formula	symmetry	case	theory	electron affinity [eV]
InSr3P3	Pnma, #62	(101) face, terminated by Sr (out of SrP), with P (out of SrP) and Sr beneath, from the bulk band edges	HSE	1.52
IrSnCuS4	Imma, #74	(101) face, terminated by a half-occupied layer of Sn, with Cu beneath, from the bulk band edges	r²SCAN	4.11